DFT results

According to r2SCAN, Ti at the Σ9 (114)[1-10] symmetric tilt grain boundary in bcc Mo (1.19 solute atoms per nm²) (remark: this method missed its lab check) has a segregation energy from its most stable site in bulk Mo (negative if bound) (most stable site) of -0.26 eV.